cubic SrCaOsH6 [F-43m] by PBEsol -> enthalpy of formation -0.63 eV per atom
monoclinic Hf2SSe2Te [Pm], nanosheet, 2 layers by PBE+rVV10L (remark: doubtful) -> density of states N(E) averaged over approximately EF ± 0.2 eV 0.101 states/eV per atom
MgZnTe2 [R3m], (11-20) surface, 6.6 Å film by PET-OMat-S (machine-learned potential) -> E_surf 0.28 J m⁻²
rhombohedral CoAl(10-10) slab [R-3m], 4.6 Å film by PBEsol -> net magnetization 0.41 μB per atom
Al, Ga_Al center, 1 in 27 by PBE+D4 -> density of states N(E) averaged over approximately EF ± 0.4 eV 0.414 states/eV per atom
tetragonal GeO2(001) slab, 8.7 Å film by rigid-ion Morse (force field) -> E_surf 2.47 J m⁻²
hexagonal NiFe(11-20) slab [P-6m2], 4.9 Å film by optB88-vdW -> net magnetization 1.74 μB per atom
trigonal Te(0001) slab, 15.9 Å film by PBEsol (remark: doubtful) -> average nearest-neighbour interatomic distance 2.839 angstrom, minimum interatomic distance 2.762 angstrom
gamma-TiCu(101) slab [P4/nmm], 13.8 Å film by PBEsol -> density of states N(E) averaged over approximately EF ± 0.2 eV 0.834 states/eV per atom
monoclinic Li2SnGeN2O2 [Pc] by PBE+D3 -> electron effective mass m* 0.34 m_e
hexagonal MoSeTe [P63mc], nanosheet, 2 layers by PBE+D3(BJ) -> energy of cleavage 0.65 J m⁻²
orthorhombic HfNb3N4(100) slab [Imm2], 4.5 Å film by r2SCAN (remark: doubtful: it includes the strain energy of another functional's geometry) -> E_surf 2.61 J m⁻²
tetragonal TiMoN [I41md] by r2SCAN+rVV10 -> density of states N(E) averaged over approximately EF ± 0.2 eV 0.686 states/eV per atom
tetragonal CoNiSi4 [P4/mmm], Ni_Si^{0} center, 24-atom cell by RPBE -> density of states N(E) averaged over approximately EF ± 0.4 eV 0.362 states/eV per atom
Pb3S2Se [P-3m1], neutral O interstitial, 36-atom cell, from the pure elements by PBEsol -> defect formation enthalpy ΔHf -0.44 eV
trirutile-type MgTa2O6(001) slab, 9.2 Å film by LDA (remark: doubtful: it includes the strain energy of another functional's geometry) -> E_surf 2.46 J m⁻²
hexagonal YRu3B2 [P6/mmm], V_B^{0} center, 36-atom cell, from the pure elements by r2SCAN -> defect formation enthalpy ΔHf 2.35 eV
hexagonal CaCdPb(10-10) slab [P-62m], 6.7 Å film by PBE (remark: doubtful: it includes the strain energy of another functional's geometry) -> E_surf 0.80 J m⁻²
rhombohedral BiAl3O6 [R3], Sn_Bi center, 1 in 4 by PBE -> ΔE_sub 0.04 eV
rutile TiO2, H_i^{0} center, 24-atom cell, Ti-rich by PBEsol -> defect formation enthalpy ΔHf 0.16 eV
FeCo2Pt [Pmmm], (110) surface, 8.4 Å film by r2SCAN -> net magnetization 1.78 μB per atom
trigonal Si3Ge2Sn [P3m1] by SevenNet-0 (machine-learned potential) -> enthalpy of formation 0.06 eV per atom
Pb3SiC2, V_Si^{0} center in a sheet, 24-atom cell by RPBE (remark: doubtful) -> work function 4.12 eV
monoclinic SnGeSi6C8 [Cm] by LAK -> hole conductivity effective mass (directional harmonic mean) 0.562 m_e
rhombohedral ordered In0.2Ga0.8Sb [R3m] by PBE -> lattice constant a 4.459 angstrom, c-axis lattice parameter 54.56 angstrom, ρ 5.317 g/cm³, average nearest-neighbour interatomic distance 2.705 angstrom, minimum interatomic distance 2.687 angstrom
HfZrS4 [C2/m], sheet, 2 layers by PBE0@PBE -> conduction band minimum below the vacuum level 4.60 eV
tetragonal CuPt [P4/mmm] by MEAM (force field) -> average volume per atom 13.5 Å3/atom
InGaAl2Sb4 [P222], Ti substituting for Al (6-fold site), 1 in 8 by PBEsol -> ΔE_sub 0.05 eV
Ga2AlAs2Sb [Imm2] by PET-OMAD-S (machine-learned potential) -> enthalpy of formation -0.24 eV per atom
trigonal CoCuSn2(10-10) slab [P-3m1], 3.4 Å film by RPBE -> work function 4.10 eV
rock-salt TaC [Fm-3m], B substituting for C, 1 in 16 by r2SCAN (remark: doubtful) -> ΔE_sub 0.16 eV
GaAl2As3 [P3m1], neutral Al vacancy (site 2 of 2), 24-atom cell by rSCAN -> theoretical widest gap in the density of states around EF 1.167 eV, theoretical energy gap between occupied and unoccupied states 0.000 eV